{"compound": "PtO2F2", "space_group": "P-1", "method": "HSE06", "computed smallest direct gap [eV]": 2.585}
{"compound": "ZrSeS4", "space_group": "P2/m", "method": "DD-RSH-CAM", "computed smallest direct gap [eV]": 1.594}
{"compound": "BeZn4Se3Te2", "space_group": "Imm2", "method": "HLE17", "computed smallest direct gap [eV]": 1.992}
{"compound": "triclinic MgZn₂In₂Se₆", "space_group": "P1", "system": "+2% isotropic strain within the (100) plane", "method": "PBEsol", "computed smallest direct gap [eV]": 0.899}
{"compound": "2H-BaNiO₃", "space_group": "P6₃/mmc", "system": "-0.75% isotropic strain within the (10-10) plane", "method": "HSE12s", "computed smallest direct gap [eV]": 3.519}
{"compound": "rhombohedral PbSnSSe", "space_group": "R3m", "method": "B1WC", "computed smallest direct gap [eV]": 0.362}
{"compound": "tetragonal MgZn₂Se₃", "space_group": "I-4m2", "system": "(001)-plane biaxial strain: -3%, cell clamped out of plane", "method": "HSE06", "computed smallest direct gap [eV]": 2.994}
{"compound": "monoclinic ordered SnS₀.₅Se₁.₅", "space_group": "Pm", "method": "rVV10", "computed smallest direct gap [eV]": 0.522}
{"compound": "trigonal Mg₂Zn₄S₅Se", "space_group": "P3m1", "method": "HISS", "computed smallest direct gap [eV]": 3.328}
{"compound": "monoclinic CdZn₂SeTeS", "space_group": "Cm", "method": "PBEsol", "computed smallest direct gap [eV]": 0.467}
{"compound": "tetragonal MgZnGeS₄", "space_group": "I-4", "system": "constrained to the CdZnGeS₄ lattice", "method": "HSE06", "computed smallest direct gap [eV]": 3.500}
{"compound": "cubic NaLuRuH₆", "space_group": "F-43m", "method": "HSE06", "computed smallest direct gap [eV]": 4.092}